Simulation summary

## Na₂Ti₈RuVO₂₂ [No. 1]
r²SCAN+U results
bulk modulus: 108 GPa

## Y₂Co₃Ru [No. 166], no spin
r2SCAN results
bulk modulus: 153 GPa

## V8WGe [I41/a]
r2SCAN results
bulk modulus: 204 GPa

## Ag₃(HSeO₄)(SeO₄) [No. 1]
r2SCAN results
bulk modulus: 30 GPa

## Mn6MoO12 [R-3]
r2SCAN results
bulk modulus: 174 GPa

## CoRuS₄ [No. 14]
r2SCAN results
bulk modulus: 141 GPa

## Zr₄Fe₄Ge₇ [No. 139]
r2SCAN results
bulk modulus: 135 GPa

## ZnGa₂S₄ [No. 227]
PBEsol results
bulk modulus: 88 GPa

## Pd6Cu2Au [P42/mnm]
r2SCAN results
bulk modulus: 177 GPa

## Ti₁₁Mn₈SnH₈ [No. 12]
r2SCAN results
bulk modulus: 82 GPa

## Ti5WB9 [Cmcm]
r2SCAN results
bulk modulus: 265 GPa

## BaIn₂Ge₆As₂ [No. 164]
r2SCAN results
bulk modulus: 58 GPa

## Ba3VO5 [I4/mcm]
r²SCAN+U results
bulk modulus: 77 GPa

## ordered Mg₀.₂₅Hg₀.₇₅Te [No. 215]
r²SCAN+rVV10 results
bulk modulus: 42 GPa

## VRh2 [Immm]
r2SCAN results
bulk modulus: 258 GPa

## Sr2Al2TiO7 [P-421m]
r2SCAN results
bulk modulus: 96 GPa

## Bi6IrO12 [R-3]
r2SCAN results
bulk modulus: 76 GPa

## CuGaVO5 [Pnma]
r²SCAN+U results
bulk modulus: 123 GPa

## K₃Mn₅Al₂Ge₂O₁₈ [No. 1]
r2SCAN results
bulk modulus: 71 GPa

## NaV₆O₁₅ [No. 8]
r2SCAN results
bulk modulus: 83 GPa

## TaNb2 [I4/mmm]
r2SCAN results
bulk modulus: 185 GPa

## ScHfPt₆ [No. 225]
r2SCAN results
bulk modulus: 236 GPa

## Li₂VF₆ [No. 136]
r²SCAN+U results
bulk modulus: 57 GPa

## Rb4CuPdS4 [C2/m]
r²SCAN+rVV10 results
bulk modulus: 37 GPa